The recoil ejection of HfF from the surface of hydroxylated m-HfO2 (-111) with 2.3/nm² terminal OH and 2.3/nm² bridging OH, subsequently modified by replacing OH with F (4.6/nm²) (kick along the outward normal to the group HfF as a whole with ligands that it shared with its neighbours, which has 5 Hf-O, 1 Hf-F and 1 F-Hf bonds to the surface and whose Hf lies 1.19 Å below the highest atom, 1.31 nm² cell at 0 K) was studied in HSE06 on r²SCAN geometries (remark: not checked against measurements), where its ΔE for removal of neutral HfF to infinity (all atoms frozen) equals 22.19 eV.